[DFT-PBEsol] TiNb3 [Fm-3m], Sc substituting for Ti, 1 in 8: electronic density of states near the Fermi level (within about 0.4 eV) = 1.598 states/eV per atom
[DFT-HSE06] In₂CuAu₆ [P4₂/mnm], (001) surface plane, 8.0 Å film (remark: doubtful: it includes the strain energy of another functional's geometry): surface energy σ = 1.0 J/m2
[DFT-PBEsol] Al₂MoNb₃C₂ [P3m1], (11-20) surface plane, 4.6 Å film: surface energy σ = 2.8 J/m2
[GAM] Au4Al3 [I4/mmm], neutral H interstitial, 35-atom cell, from the pure elements (remark: doubtful: it includes the strain energy of another functional's geometry): energy of formation = 2.0 eV
[rMS-RPBEl] Ga₄Ta₂Sc, film, in (101) orientation,, about 13 Å thick (on the ordered crystal's own axes), with In for the outermost Ga: electronic density of states near the Fermi level (within about 0.2 eV) = 0.656 states/eV per atom
[DFT (LDA)] Be₅MnTe₆ [Cm] (remark: doubtful: it includes the strain energy of another functional's geometry): formation energy = -0.2 eV/atom
[DFT-PBEsol] SrCdCr2O8 [I-4m2]: theoretical band gap = 2.3 eV
[DFT-r2SCAN] Ga₂InPd₈ [Immm], (001) surface plane, 6.1 Å film: electronic density of states near the Fermi level (within about 0.2 eV) = 0.520 states/eV per atom
[DFT (LDA)] Ag5Au3 [Pmm2] (remark: doubtful: it includes the strain energy of another functional's geometry): formation energy = 0.0 eV/atom
[vdW-DF3-opt1] InY₂P [R-3m], neutral point defect V_P, 28-atom cell, from the pure elements (remark: doubtful: it includes the strain energy of another functional's geometry): energy of formation = 4.1 eV
[vdW-DF2] ditungsten trinitride [Cm], neutral point defect V_N (site 2 of 4), 30-atom cell, W-rich (remark: doubtful: it includes the strain energy of another functional's geometry): energy of formation = 1.5 eV
[DFT-r2SCAN] Co₄RuZr₅ [P4/mmm], (110) surface plane, 6.7 Å film: mean NN distance = 2.699 angstrom, film thickness (nucleus to nucleus) = 4.653 angstrom, shortest interatomic distance = 2.589 angstrom